crystal & space group & system & theory & result \\
\hline
Cu7Ge3 & C2/m & - & DFT-r2SCAN & bulk modulus 134 GPa \\
Ti$_6$ON$_2$ & Pnnm, No. 58 & spin-orbit: if heavy & isotropic Eliashberg theory in r2SCAN & superconducting temperature by isotropic Eliashberg theory 0.0 K \\
Zr$_3$Ru & P4/mmm, No. 123 & - & anisotropic Eliashberg theory in PBEsol & superconducting temperature by anisotropic Eliashberg theory 1.9 K \\
BaBS$_3$ & P2$_1$/c, No. 14 & temperature: 300 & Boltzmann equation in r2SCAN & mean lattice thermal conductivity in r2SCAN at 300 K 0.79 W/(m K); lattice thermal conductivity in its worst direction at 300 K by the Boltzmann equation in r2SCAN 0.60 W/(m K); ratio of the best direction's lattice thermal conductivity to the worst's at 300 K by the Boltzmann equation in r2SCAN 1.81; mean width of the phonons, as a share of their frequency, at 300 K by the Boltzmann equation in r2SCAN 3.70 %; share of the lattice thermal conductivity that is tunnelling between modes at 300 K by the Boltzmann equation in r2SCAN 19.00 % \\
Mg2CdZn2Se5 & I-4m2 & - & DFT-HSE06 & calculated least direct gap 2.59 eV \\
Ag8Se & I4/mmm & - & r2SCAN+rVV10 & energy of formation 0.0 eV per atom \\
Bi$_2$O$_2$S & Pnnm, No. 58 & - & r2SCAN+rVV10 & density 9.09 g/cm³; energy above competing phases -45 meV/atom; cohesive energy 3.89 eV/atom \\
SrAs$_2$O$_6$ & P6$_3$/mcm, No. 193 & temperature: 300, mass of: Sr, mass: 175.0 & Boltzmann equation in r2SCAN+rVV10, with Sr's mass set to 175 & mean lattice thermal conductivity at 300 K by the Boltzmann equation in r2SCAN, with one element's mass changed 13.64 W/(m K); lattice thermal conductivity in its best direction at 300 K by the Boltzmann equation in r2SCAN, with one element's mass changed 16.65 W/(m K); lattice thermal conductivity in its worst direction at 300 K by the Boltzmann equation in r2SCAN, with one element's mass changed 7.60 W/(m K); ratio of the best direction's lattice thermal conductivity to the worst's at 300 K by the Boltzmann equation in r2SCAN, with one element's mass changed 2.19; mean lattice thermal conductivity with one isotope of each element at 300 K by the Boltzmann equation in r2SCAN, with one element's mass changed 13.71 W/(m K); mean width of the phonons, as a share of their frequency, at 300 K by the Boltzmann equation in r2SCAN, with one element's mass changed 0.87 % \\